Simulation summary

1. low-density a-InGaZnO$_4$ (ρ = 5.24 g/cm³), O atom (bonded to 2 Ga and 1 Zn; 2.99 Å from the defect) at an O vacancy (charge +2; the missing O was bonded to 2 In and 2 Zn; nearest metals In at 2.0 Å, Zn at 2.2 Å, Zn at 2.3 Å, Ga at 3.4 Å and Ga at 3.8 Å): LAK on r²SCAN geometries (remark: such values missed their lab check; a learned potential made the glass; includes a lasting rearrangement of the glass) electric quadrupole coupling constant C_Q of the O-17 nucleus 3.79 MHz
2. compacted SiO$_2$ glass, one HCl molecule, at the transition state in the bottleneck of one simulation cell, within a ring of 10 Si and 10 O, centered 2.08 Å from the nearest atom of the unperturbed glass, shortest contact H···O 1.97 Å: r²SCAN+rVV10 (remark: the glass is a bond-switching model; for the intact gas, which may also react with the glass) net charge of the molecule from Bader analysis 0.01 e, molecular bond length d 1.287 Å, maximum atomic displacement of the glass 0.58 Å, E$_{strain}$ (glass) 1.00 eV